HSE03 predicts that a (0001) slab of tellurium (Te) (around 12 angstroms thick, outermost tellurium swapped out for sulfur) (remark: doubtful: this k-mesh is coarse for a metal) has a vacuum work function of 6.39 eV.